Sc5Ga3 [I4/mcm], no spin | DFT (r2SCAN) | density ρ 4.45 g/cm3 | cohesive energy E_c 4.18 eV/atom | Fermi-level density of states 0.68 per eV per atom
Li2PtI6 [R-3] | optB86b-vdW | density ρ 5.70 g/cm3 | E_hull (compound itself excluded from the hull) -31 meV atom⁻¹
CaZrSe2 [P63/mmc] | DFT (r2SCAN) | density ρ 5.30 g/cm3 | E_hull (compound itself excluded from the hull) 177 meV atom⁻¹ | cohesive energy E_c 4.97 eV/atom
lithium superoxide (LiO2) [Pnma] | DFT (r2SCAN) | density ρ 2.39 g/cm3 | E_hull (compound itself excluded from the hull) 50 meV atom⁻¹ | cohesive energy E_c 3.40 eV/atom | Fermi-level density of states 0.29 per eV per atom
YBCS [Immm] | DFT (r2SCAN) | density ρ 4.25 g/cm3 | E_hull (compound itself excluded from the hull) 153 meV atom⁻¹ | cohesive energy E_c 6.32 eV/atom | Fermi-level density of states 0.06 per eV per atom
PtCd3Zn [R-3m] | DFT (r2SCAN) | density ρ 8.76 g/cm3 | E_hull (compound itself excluded from the hull) 32 meV atom⁻¹ | cohesive energy E_c 2.33 eV/atom | Fermi-level density of states 0.22 per eV per atom
La2Mn3O6 [P-1] | r2SCAN+U | density ρ 5.08 g/cm3 | E_hull (compound itself excluded from the hull) 171 meV atom⁻¹
Y2Pd2Pb [P4/mbm] | DFT (PBEsol) | density ρ 9.12 g/cm3 | Fermi-level density of states 0.58 per eV per atom
FeCrBr4 [P2/c] | r2SCAN+U+rVV10 | density ρ 4.56 g/cm3
Ti7B10C2 [P-6m2] | DFT (PBE) | density ρ 4.58 g/cm3 | E_hull (compound itself excluded from the hull) 4 meV atom⁻¹ | cohesive energy E_c 7.08 eV/atom | Fermi-level density of states 0.12 per eV per atom
Sm3Mg2N5S2 [P4mm] | r2SCAN+rVV10 | density ρ 5.17 g/cm3
diamminenickel(II) iodide (Ni(NH3)2I2) [P2/m] | r2SCAN+rVV10 | density ρ 3.76 g/cm3 | E_hull (compound itself excluded from the hull) -22 meV atom⁻¹ | cohesive energy E_c 3.31 eV/atom
AlPO4·6H2O [P63mc] | r2SCAN+rVV10 | density ρ 1.70 g/cm3 | E_hull (compound itself excluded from the hull) 27 meV atom⁻¹ | cohesive energy E_c 4.17 eV/atom
KPrSiSe4 [P21] | DFT (r2SCAN) | density ρ 4.22 g/cm3 | E_hull (compound itself excluded from the hull) -43 meV atom⁻¹ [lab value: KPrSiSe4 (monoclinic): density = 4.357 g/cm³ (single crystal, calculated from X-ray cell)]
V3NiN [Cmcm] | DFT (PBE) | density ρ 6.65 g/cm3 | E_hull (compound itself excluded from the hull) 83 meV atom⁻¹ | cohesive energy E_c 5.84 eV/atom | Fermi-level density of states 1.12 per eV per atom
Fe2Mo3N6 [P6322] | DFT (r2SCAN) | density ρ 7.16 g/cm3 | E_hull (compound itself excluded from the hull) -6 meV atom⁻¹ | cohesive energy E_c 5.42 eV/atom | Fermi-level density of states 0.05 per eV per atom